First-principles data

| Crystal | Space group | System | Functional | Result |
|---|---|---|---|---|
| monoclinic Ca4O3F2(110) | C2/m | 12.6 Å thick | HSE | calculated minimum direct band gap 3.404 eV |
| orthorhombic GaHg2CsSe4(001) | I222 | 13.7 Å thick | HSE | calculated minimum direct band gap 2.556 eV |
| monoclinic ordered In0.4Al0.6P | C2 | - | PBEsol+D3(BJ) | calculated minimum direct band gap 2.054 eV |
| trigonal GaB3N3P(11-20) | P3m1 | 5.8 Å thick | GGA-PBEsol | calculated minimum direct band gap 0.911 eV |
| trigonal Al2Ga3InN6 | P31m | - | HSE | calculated minimum direct band gap 3.382 eV; direction-averaged hole mass mh (harmonic mean) 0.548 m_e |
| tetragonal KHI2 | I4/mcm | - | vdW-DF3-opt1 | calculated minimum direct band gap 3.806 eV |
| orthorhombic SrO3(010) | Aea2 | 12.9 Å thick | sX-LDA | calculated minimum direct band gap 4.521 eV |
| Sr2Zn3As2O2 | I4/mmm | - | HSE | calculated minimum direct band gap 1.612 eV |
| monoclinic Sn2BaTe3(001) | C2/c | 8.7 Å thick | HSE | calculated minimum direct band gap 1.529 eV |
| MgAl2GeN4 | I-42m | (100) surface, 6.8 Å film | HSE | calculated minimum direct band gap 0.617 eV |
| monoclinic Sr3Si2As4(001) | C2/c | 12.4 Å thick | HSE | calculated minimum direct band gap 1.765 eV |
| tetragonal Cs2SeF4Cl2(101) | I4/m | 11.6 Å thick | HSE | calculated minimum direct band gap 4.050 eV |